Simulation summary

r2SCAN+rVV10 gives a sheet of InGaSe2 (two layers, turned 180°, Se over Se) (remark: doubtful) an ionization energy of 6.16 eV.
LDA+SOC predicts that a sheet of Ga2TeSe (two layers, parallel, Te over Ga) (remark: doubtful) has an ionization energy of 5.36 eV.
DFT-PBE gives a sheet of germanium carbide (bilayer, 0° twist, C at the hollow site) (remark: doubtful) an ionization energy of 4.93 eV.
DFT (LDA) predicts that a sheet of GeSb2STe3 (remark: doubtful) has an ionization energy of 4.73 eV.